Ba1 Ca1 Co1 O4 in P21/m by r2SCAN+U -> Ba 5p orbital occupancy per atom 5.9, Ba 5p-band center vs. VBM (occupied states) -10.80 eV, Co 3d orbital occupancy per atom 6.7, Co 3d-band center vs. VBM (occupied states) -4.94 eV, O 2p orbital occupancy per atom 5.2, O 2p-band center vs. VBM (occupied states) -1.90 eV
Mn1 W7 in R-3m by r²SCAN -> W 5d orbital occupancy per atom 5.0, band center ε_5d − EF of occupied W states -2.98 eV, Mn 3d orbital occupancy per atom 5.7, band center ε_3d − EF of occupied Mn states -2.40 eV